First-principles data

Q: What does PBEsol on HSE06 geometries give for the Sr_Hf–Cuᵢ center in monoclinic hafnia (P2₁/c) (charge 0, spin 1/2, about C1 symmetry)?
A: The sum of Cu atomic spin populations is 0.50 electrons, the sum of Hf atomic spin populations is 0.00 electrons, the sum of O atomic spin populations is 0.50 electrons and the sum of Sr atomic spin populations is 0.00 electrons.